Calculated properties

formula; case; method; remark; reaction energy of the ligand's uptake [eV]
α-AlF3(01-12) at its fivefold site; reaction Al* + THF(g) → Al(THF)* at a top Al atom (originally bonded to 5 F), 1.92 nm² cell; RPBE//r2SCAN+rVV10; not checked against measurements; -0.72
amorphous AlOF; reaction AlCl2* + F* + SiCl4(g) → AlCl3* + SiFCl3(g) at a top Al atom (originally bonded to 4 F and 2 O), in a rebuilt form of the surface, 1.39 nm² cell; rev-vdW-DF2//r2SCAN+rVV10; "not checked against measurements; a state may be metastable; one site of one small amorphous model"; 0.31
amorphous form of HfF4; reaction Hf(acac)3* + F* + Sn(acac)2(g) → Hf(acac)4* + SnF(acac)(g) at a top Hf atom (originally bonded to 6 F), 1.39 nm² surface cell; r2SCAN+rVV10; "not checked against measurements; a state may be metastable; crowded by its periodic images; includes a rearrangement of the surface; one site of one small amorphous model"; 0.54
β-ZrF4(100); reaction Zr* + F* + Zn(C2H5)2(g) → Zr(C2H5)* + ZnF(C2H5)(g) at a top Zr atom (originally bonded to 6 F), 1.54 nm² cell; RPBE//r2SCAN+rVV10; not checked against measurements; 1.29
Al2O3(0001) (α phase, bare surface); reaction Al* + Hdmae(g) → Al(dmae)* + H* (on O) (dmae = 2-dimethylaminoethoxide) at a top Al atom (originally bonded to 3 O), 1.37 nm² surface cell; r2SCAN+rVV10; not checked against measurements; -3.55
fluorinated ZnO(10-10) in the wurtzite structure, 11.9×10¹⁴ F/cm²; reaction Zn(CO)* + CO(g) → Zn(CO)2* at a top Zn atom (originally bonded to 4 F and 1 O), 1.34 nm² surface cell; rev-vdW-DF2//r2SCAN+rVV10; "not checked against measurements; a state may be metastable; the surface is metastable, as it has a lower form"; -0.35
bare amorphous HfO2; reaction Hf(CH3COO)* + CH3COOH(g) → Hf(CH3COO)2* + H* (on O) at a top Hf atom (originally bonded to 5 O), 1.19 nm² cell; HSE06-D3(BJ)//r2SCAN+rVV10; "not checked against measurements; a state may be metastable; one patch of a glass that a learned potential made"; -1.87
F-terminated m-HfO2(-111) (18.3 F nm⁻²); reaction Hf(OCH3)2* + F* + CH3OH(g) → Hf(OCH3)3* + HF(g) at a top Hf atom (originally bonded to already come out onto the surface, 6.3 Å from its site, and has 6 F), rebuilt surface geometry, in-plane cell area 1.31 nm²; r2SCAN+rVV10; "not checked against measurements; includes a rearrangement of the surface; the surface has many rebuilt forms, and lower ones may exist; the surface is metastable, as it has a lower form"; 0.21
bare β-Ga2O3(010); reaction GaCl3* + PMe3(g) → GaCl3(PMe3)* at a top Ga atom (originally bonded to 3 O), 1.37 nm² cell; r2SCAN+rVV10; "not checked against measurements; a state may be metastable; the surface is metastable, as it has a lower form"; -1.12